Computed values

compound, symmetry, method, remark, total-energy difference E − E_P41212 [meV atom⁻¹]
quartz (silica), "P3_221, No. 154", rigid-ion Morse (force field), -, -58.11
TeSe2, Pa-3, rSCAN, doubtful: it includes the strain energy of another functional's geometry, 90.81
cubic germanium diselenide, "Pa-3, No. 205", optB88-vdW, doubtful: it includes the strain energy of another functional's geometry, 44.91